DFT results

According to ωB97X-D3(BJ), gaseous SiF3(OEt)⁻ (doublet, anion of: ethoxytrifluorosilane) (remark: the ion is at best metastable) has a maximum F-Si-O angle of 165 deg.

According to DFT (r2SCAN), a free-standing 1.31 nm thick (100) film of CoSi (P213) (24 atomic layers, both faces Co/Si-terminated and cut 0.87 Å above the next Co/Si layer) (remark: magnetic here, unlike the bulk, perhaps spuriously; functionals differ widely on its moments) has an electronic density of states at the Fermi energy, N(E_F) of 0.342 states/(eV atom).

According to DFT (r2SCAN), an O atom (bonded to 1 In and 3 Zn; 2.77 Å from the defect) at an O vacancy (charge +2; the missing O was bonded to 2 In, 1 Ga and 1 Zn; nearest metals Ga at 2.0 Å, In at 2.1 Å, In at 2.5 Å, Zn at 2.6 Å and Zn at 3.2 Å) in amorphous In-Ga-Zn-O (In:Ga:Zn = 4:2:3) (remark: not checked against measurements; a learned potential made the glass; without the cell's charged background, about 0.2 eV higher per unit of positive charge; with the core hole its sign may differ) has an O 1s BE shift (initial state only) vs. mean O BE of the defect-free film of 0.59 eV and a change in the atom's initial-state O 1s binding energy on introducing the defect of 0.43 eV.

At the B2GP-PLYP-D3(BJ)//ωB97X-D3(BJ) level, the gas-phase dissociative ionization e⁻ + RuCp → Ru + Cp⁺ + 2 e⁻ (remark: not checked against measurements; an atom's spin-orbit lowering may be too small) shows a minimum energy thermochemically required for the reaction at 0 K of 11.61 eV.

At the HSE06-D3(BJ)//r2SCAN+rVV10 level, the etch step (*N)2(*NH)ZrF + H2O(g) → (*N)2ZrF(OH)···*NH2 (H2O adding across the Zr-N back bond (to *NH); Zr in place of the reacting Si atom; the site also has a dative bond to *NH) on (0001) surface of β-Si3N4 terminated by NH2 (6.0 nm⁻²) and NH (6.0 nm⁻²) (1.50 nm² cell) shows a computed E_g of the thin slab before reaction, surface states included of 4.34 eV, a highest occupied level of the slab relative to the vacuum level before reaction of -5.15 eV, an E_LUMO − E_vac of the slab before reaction of -0.80 eV, a computed band gap of the thin slab at the transition state, including surface states of 4.40 eV and a computed HOMO–LUMO gap of the thin slab with the reaction products adsorbed, including surface states of 4.40 eV.

According to HSE06+rVV10 on r2SCAN+rVV10 geometries, Y (single atom) / free-standing 1L h-BN with tetravacancy (1 B + 3 adjacent atoms missing) (remark: not checked against measurements; leaving the opening costs more) has an E_b for penetration through the sheet, from the landing site of 0.03 eV.

At the rev-vdW-DF2 level, the reaction Zn(Me-amd)(C2H5)* → Zn(C2H5)* + Me-amd* on Ru(0001) (Me-amd: N,N'-dimethylacetamidinate) (remark: this method missed its lab check; no saddle, as the path falls straight to the products; a reactant or product has no intact minimum) shows a highest energy on the proposed pathway, relative to the vapor-phase reactant of -3.30 eV.

At the DFT (r2SCAN) level, a Zn atom (bonded to 4 O; 3.43 Å from the defect) at an O vacancy (charge +2; the missing O was bonded to 1 In, 1 Ga and 1 Zn; nearest metals In at 2.4 Å, Zn at 2.4 Å, Ga at 3.2 Å, Ga at 3.3 Å and In at 3.4 Å) in amorphous In-Ga-Zn-O (In:Ga:Zn = 1:3:2) (remark: not checked against measurements; a learned potential made the glass; includes a lasting rearrangement of the glass; without the cell's charged background, about 0.2 eV higher per unit of positive charge; with the core hole its sign may differ) shows a Zn 1s BE shift (initial state only) vs. mean Zn BE of the defect-free film of 0.26 eV and a change in the atom's initial-state Zn 1s binding energy on introducing the defect of 0.45 eV.

According to harmonic transition-state theory on optB88-vdW//rev-vdW-DF2, the dissociation of adsorbed N2H4 into adsorbed NH2NH and H on the Ir(111) surface precovered with 1.9 MeCp ligands per nm² (1.61 nm² cell) (remark: the same calculation in rev-vdW-DF2 missed its lab check on clean surfaces' barriers) has a decadic logarithm of the forward rate coefficient in s⁻¹ at 200 °C of 5.3, a decadic logarithm of the forward rate coefficient in s⁻¹ at 300 °C of 6.4, a decadic logarithm of the forward rate coefficient in s⁻¹ at 400 °C of 7.3 and a log10 of the reverse rate constant in s⁻¹ at 300 °C, per site at unit coverages of 5.4.

According to r2SCAN+rVV10, the reaction O-H* + HfCl4 → O-HfCl3* + HCl at a full inhibitor layer of trimethoxy(phenyl)silane (bound by SiPh(OMe)3 + H* → SiC8H11O2* + CH4O; 2.1 per nm²), less one molecule per cell, on amorphous SiO2 with 4.1 OH/nm² (1.45 nm² cell) (remark: not checked against measurements; one patch of a glass that a learned potential made; the reference layer relaxed to a lower form; the slab has a lower form) has an energy of the transition state with respect to the separated reactants of -0.75 eV, an activation barrier relative to the adsorbed state of 0.60 eV, a transition-state destabilization by the inhibitor (positive if raised), inhibited minus uninhibited surface at their respective best sites of -0.02 eV, a ΔE_rxn (separated reactants → adsorbed products) of -1.04 eV and an overall reaction energy, separated reactants to separated products of -0.59 eV.

At the DFT (r2SCAN) level, an O atom (bonded to 1 In and 2 Ga; 3.56 Å from the defect) at interstitial H (charge -1; as H on metal; nearest metals Ga at 1.6 Å, Ga at 2.4 Å, Zn at 2.5 Å, Zn at 3.0 Å and In at 3.5 Å) in amorphous In-Ga-Zn-O (In:Ga:Zn = 2:2:1) (remark: not checked against measurements; a learned potential made the glass; usually not the lowest form at this charge; includes a lasting rearrangement of the glass; without the cell's charged background, about 0.2 eV higher per unit of positive charge; with the core hole its sign may differ) shows an O 1s BE shift (initial state only) vs. mean O BE of the defect-free film of 0.19 eV and a change in the atom's initial-state O 1s binding energy on introducing the defect of 0.06 eV.

According to PBE0-D3(BJ)//ωB97X-D3(BJ), gaseous RhBr3 (name: rhodium tribromide) (remark: a ground state's spin is unsure) has a ΔE(singlet → triplet) excluding zero-point energy of -0.07 eV and an electronic energy of the quintet relative to the singlet of 0.13 eV.

According to DFT (r2SCAN), Ga on Zn's site next to Mg on Zn's site in wurtzite ZnO (P63mc) (charge +1) has an atoms-in-molecules (AIM) charge of one oxygen atom 1.1 Å from the defect's center of -1.36 e, an atoms-in-molecules (AIM) charge of one oxygen atom 2.1 Å from the defect's center of -1.29 e, an O Bader charge (mean of 2 atoms, 2.5 Å from defect centre) of -1.36 e, a Zn Bader charge (mean of 4 atoms, 2.8 Å from defect centre) of 1.27 e, an O Bader charge (mean of 2 atoms, 3.0 Å from defect centre) of -1.29 e and an atoms-in-molecules (AIM) charge of one oxygen atom 3.4 Å from the defect's center of -1.36 e.

At the HSE06 ΔSCF level, an As atom (bonded to 1 H at 1.51 Å, 1 Al at 2.44 Å, 1 Ga at 2.53 Å and 1 In at 2.65 Å; bonded to the added H; 1.4 Å into the In0.5Ga0.5As from the interface) at a regular As-As bond with added H (charge +1; 1.4 Å into the In0.5Ga0.5As from the interface) in a stack of Al2O3 on As-terminated In0.5Ga0.5As(001) (remark: atoms' shifts narrowly missed their lab check; one small model of the interface; the alloy is an ordered stand-in) shows a ΔBE(As 3d) vs. the interior average of defect-free In0.5Ga0.5As of 0.60 eV.

According to optB86b-vdW, a 5-layer stack of WS2 in AbA BcB CaC BcB CaC stacking (sites lettered from the bottom, anions in capitals) (remark: not checked against measurements) has a valence band edge referenced to the upper vacuum level of -5.358 eV and a conduction band minimum relative to the top vacuum level of -4.250 eV.

At the CCSD(T)//ωB97X-D3(BJ) level, the gas-phase dissociative electron attachment e⁻ + AlCl(OEt) → AlCl + OEt⁻ (remark: not checked against measurements) shows a minimum energy thermochemically required for the reaction at 0 K of 1.19 eV.

At the PBEsol ΔSCF on r2SCAN+rVV10 geometries level, a surface Ru atom (bonded to H, 6 Al and 4 Ru; 0.1 Å above the adsorbate-free surface's top heavy atom) beside reacted AlHMe2 (split into C2H6Al (on Ru) and H (on Ru)) on bare RuAl(110) (coverage 1.00 per nm²) (remark: its lab check passed, but had no case like this; other products may be lower) shows a Ru 3d5/2 binding energy shift relative to the substrate peak of -0.06 eV.

According to transition-state theory on PBE0-D3(BJ), the gas-phase reaction GaMe2(NEt2) → GaMe2(NHEt) + C2H4 (remark: not checked against measurements) has a log10 of the first-order rate coefficient at the high-pressure limit, in s⁻¹, at 200 °C of -17.0, a log10 of the first-order rate coefficient at the high-pressure limit, in s⁻¹, at 300 °C of -11.6 and a log10 of the first-order rate coefficient at the high-pressure limit, in s⁻¹, at 400 °C of -7.8.

At the scalar-relativistic r2SCAN level, an isolated Br⁰–Pd⁰ atom pair (lowest electronic state found, classical scattering by the repulsive part of the potential, Br striking Pd at rest, by laboratory energy) (remark: not checked against measurements) shows a S_n at 175 eV of 387 eV Å², a S_n at 525 eV of 760 eV Å², a S_n at 1751 eV of 1420 eV Å² and a S_n at 5253 eV of 2220 eV Å².

At the B3LYP-D4/C-PCM level, the third transition state in the aqueous cleavage of the Si-O bond of Si(OH)-O at a corner of the prism Si6O9, on the edge between its two triangles, whose other corners bear H (a cluster model of SiO2) by acid hydrolysis with H3O⁺ (3 further explicit waters, etchant at 1 mol/L, associative path; at this point: Si-O breaks and H transfer) shows a Si–O distance to the leaving group of 2.267 Å and an imaginary frequency (absolute value) of 115 cm^-1.

At the LAK on r2SCAN geometries level, an In atom (neighbours O at 2.08, 2.08, 2.16 and 2.29 Å; H at 1.81 Å; nearest metal In at 2.99 Å; 1.81 Å from the defect) at an O vacancy holding one H (charge 0; as H on metal; the missing O was bonded to 3 In; nearest metals In at 1.7 Å, Zn at 2.4 Å, In at 2.5 Å, Zn at 2.5 Å and Zn at 3.2 Å) in amorphous In-Zn-O with In:Zn = 2:1 (remark: a learned potential made the glass; the structure isn't a minimum in HSE06; it may ionize in a larger cell; this form is never the stable one in HSE06) shows a local s spin magnetization inside the PAW sphere of -0.006 electrons, a p-electron spin moment of the atom within its PAW sphere of 0.000 electrons and a d component of the site-projected spin magnetisation (PAW sphere) of 0.011 electrons.

According to ωB97X-D3(BJ), the transition state of the gas-phase reaction MoO2Br2 + Si(OH)(OSiH3)3 → MoO2(OSi(OSiH3)3)Br + HBr (singlet path; second reactant: a molecular model of a lone silanol; surface modeled: silica) has a length of the Mo-Br bond being cleaved of 2.87 Å, a Mo–Br Mayer BO (bond being broken) of 0.48, a length of the H-O bond being cleaved of 1.40 Å, a H–O Mayer BO (bond being broken) of 0.20, a forming Mo–O bond length of 1.98 Å and a Mayer bond order between the bond-forming Mo and O atoms of 0.61.

According to DFT (r2SCAN), a Ga atom (bonded to 4 O; 2.59 Å from the defect) at interstitial H (charge +1; as a hydroxyl; nearest metals In at 2.6 Å, Ga at 2.6 Å, In at 2.8 Å, In at 3.1 Å and In at 3.1 Å) in amorphous In-Ga-Zn-O (In:Ga:Zn = 3:2:1) (remark: not checked against measurements; a learned potential made the glass; includes a lasting rearrangement of the glass; without the cell's charged background, about 0.2 eV higher per unit of positive charge; with the core hole its sign may differ) has a Ga 1s BE shift (initial state only) vs. mean Ga BE of the defect-free film of 0.10 eV and a change in the atom's initial-state Ga 1s binding energy on introducing the defect of 0.04 eV.

At the scalar-relativistic r2SCAN level, an isolated pair of neutral P and Xe atoms (lowest electronic state found, spin-unrestricted) shows a spin-squared expectation value ⟨S²⟩ at 1.2 Å of 0.76, a spin-squared expectation value ⟨S²⟩ at 1.3 Å of 0.76, a spin-squared expectation value ⟨S²⟩ at 1.4 Å of 0.76, a spin-squared expectation value ⟨S²⟩ at 1.5 Å of 0.76, a spin-squared expectation value ⟨S²⟩ at 1.6 Å of 0.76 and a spin-squared expectation value ⟨S²⟩ at 1.8 Å of 0.76.

At the rev-vdW-DF2//r2SCAN+rVV10 level, the reaction Hf(CH3COO)3* + F* → Hf vacancy + HfF(CH3COO)3(g) at a top Hf atom (originally bonded to 6 F) on HfF4(100) (1.52 nm² cell) (remark: not checked against measurements) shows an energy to desorb the etch product of 4.23 eV.

At the PBEsol ΔSCF on r2SCAN+rVV10 geometries level, a C atom (bonded to 2 C and 2 Co) of intact adsorbed dicobalt hexacarbonyl tert-butylacetylene on pristine surface of amorphous InGaZnO4 (coverage 0.86 per nm²) (remark: not checked against measurements; one small patch, and a learned potential made the glass) shows a core-level C 1s binding-energy shift (relative to C bonded to 2 C and 2 Co in gaseous CCTBA) of -0.19 eV.

According to r2SCAN-D4//ωB97X-D3(BJ), dissociative electron attachment to gas-phase MoOBr yielding O⁻ and MoBr (remark: not checked against measurements) has a minimum energy thermochemically required for the reaction at 0 K of 4.75 eV.

According to HSE06-D3//r2SCAN+rVV10, Si2H6 adsorbed on H-terminated Si(110), with one H on each top Si atom (coverage 0.80 per nm², intact) (remark: not checked against measurements) has an adsorption energy, negative when adsorption is favourable of -0.34 eV.

At the transition-state theory on optB88-vdW//r2SCAN+rVV10 level, the reaction O-H* + MoCl5 → O-MoCl4* + HCl at a full inhibitor layer of bis(dimethylamino)dimethylsilane (bound by SiMe2(NMe2)2 + 2 H* → SiC4H13N* + C2H7N; 2.0 per nm²), less one molecule per cell, on W native oxide, modeled as a-WO3 with 4.1 OH/nm² (1.46 nm² cell, gas at 10 Pa) (remark: not checked against measurements; a structure isn't fully relaxed; from a constrained structure, not a true saddle; one patch of a glass that a learned potential made; with estimated vibrations) shows an Arrhenius activation energy of the reaction from the adsorbed state at 400 °C of 0.42 eV, a log10 of the first-order rate constant for reaction of the adsorbed species, in s⁻¹, at 400 °C of 10.1 and a log10 of the fraction of impinging molecules that react at 400 °C of 0.0.

According to transition-state theory on HSE06-D3(BJ)//r2SCAN+rVV10, the reaction N-H* + Hf(NEtMe)4 → N-Hf(NEtMe)3* + HNEtMe (Hf(NEtMe)4 = tetrakis(ethylmethylamido)hafnium) on AlN(0001) with 0.75 ML NH2 + 0.25 ML NH3 on the surface Al atoms (1.00 nm² cell, gas at 10 Pa) (remark: r2SCAN+rVV10 missed its lab check on sticking probabilities; crowded by its periodic images; the polar slab has an unscreened field) has an Arrhenius activation energy of the reaction from the adsorbed state at 250 °C of 0.99 eV, a log10 of the first-order rate constant for reaction of the adsorbed species, in s⁻¹, at 250 °C of 1.6, a log10 of the reverse rate constant in s⁻¹ at 250 °C of 12.8 and a log10 of the fraction of impinging molecules that react at 250 °C of -9.3.

According to harmonic transition-state theory on RPBE//rev-vdW-DF2, C2H6(ads) → 2 CH3(ads) on NiAl(110) with Al/Ni termination (remark: the surface itself rearranges) has a log10 of the reverse rate constant in s⁻¹ at 300 °C, per site at unit coverages of -0.2 and a log10 of the probability of reaction per surface impingement from the gas at 300 °C of -29.8.

According to ωB97M-V//ωB97X-D3(BJ), the gas-phase dissociation tBuOH⁺ → tBu + OH⁺ (parent molecule: tert-butanol) (remark: not checked against measurements) has a fragmentation energy at 0 K of 7.41 eV.